- gamma′-Ni4N: MS-B86bl (remark: doubtful: the cells may be in different spin or electronic states, so their differences needn't come from the stated change) net magnetic moment μ 0.34 μ_B/atom
- RbBrF6 (space group R-3m), +3% biaxial strain in the (10-10) plane, other dimensions held: r²SCAN+D3(BJ)-ATM ΔE vs. the undeformed cell 3.772 meV atom⁻¹, average in-plane stress (tensile positive) 1.114 GPa